According to DFT-r2SCAN, YPd8Au2 (#12) has a formation enthalpy of -0.37 eV/atom.

According to DFT-r2SCAN, Li2HfN2 (#164) has a formation enthalpy of -1.37 eV/atom.

According to DFT-HSE06, alpha-ZnP2 has a formation enthalpy of -0.33 eV/atom. Experiment gives it a formation enthalpy of -101.7 kJ/mol (tetragonal, 298 K).

At the DFT-r2SCAN level, IrAsTe (#198) shows a formation enthalpy of -0.51 eV/atom.

At the DFT-r2SCAN level, Ba3Sb2O6 (#2) shows a formation enthalpy of -2.40 eV/atom.

According to DFT-r2SCAN, Ca2Mg3Ag9 (#21) has a formation enthalpy of -0.21 eV/atom.

According to r²SCAN+rVV10, Nb2MoO8 (#1) has a formation enthalpy of -2.60 eV/atom.

At the r²SCAN+rVV10 level, PbLa2Se4 (#122) shows a formation enthalpy of -1.86 eV/atom.

According to DFT-r2SCAN, Ca4TiN4 (P-1) has a formation enthalpy of -1.35 eV/atom.

According to r²SCAN+rVV10, HgH10C6O2 (#14) has a formation enthalpy of -0.26 eV/atom.

According to DFT-HSE06, Th2AsON (#156) has a formation enthalpy of -2.43 eV/atom.

At the DFT-r2SCAN level, Cd4TeS3 (#215) shows a formation enthalpy of -0.72 eV/atom.